First-principles data

| compound | symmetry | functional | volume [Å³/atom] |
|---|---|---|---|
| Li7Pd | Fm-3m | r²SCAN | 16.6 |
| Sr₂CoO₂Cl₂ | I4/mmm | r²SCAN | 17.8 |
| Li₅TaO₅ | I-4 | r²SCAN | 8.9 |
| ZrCrB₄ | Cmmm | GGA-PBE | 9.0 |
| Li₂PdTeO₆ | R3 | r²SCAN | 10.8 |
| Y₇FeI₁₂ | R-3 | r2SCAN+rVV10 | 36.4 |
| BeB | P4/nmm | r²SCAN | 7.9 |
| TiAu₂Zn | Fm-3m | r²SCAN | 16.2 |